Calculated properties

wurtzite InN [P63mc], Mo on In's site, charge +3; DFT (PBEsol) (remark: from a small supercell, whose images affect the defect strongly; the host's gap nearly or wholly closes in this functional); stretching force constant between Mo and N (the nearest N) 17.0 eV/Å²; stretching force constant between Mo and N (the 2nd to 4th nearest N) 15.5 eV/Å²